Calculated properties

a-InGaZnO4 at a low density of 4.75 g/cm³, O atom (bonded to 2 In and 1 Zn at 1.94 to 2.11 Å), non-defective cell, melt-quench realization 3; r2SCAN (remark: such values missed their lab check; a learned potential made the glass; the sign means little, as η is near 1); quadrupole coupling C_Q of ¹⁷O 5.12 MHz; field-gradient asymmetry η 1